Computed values

PBEsol+D3 gives monoclinic Sn2Ge4Si3C3 (space group Cm, no. 8) (remark: doubtful: it includes the strain energy of another functional's geometry) an energy of mixing from Ge2SiC and Sn2SiC in the P3m1 structure of 7.981 meV/atom.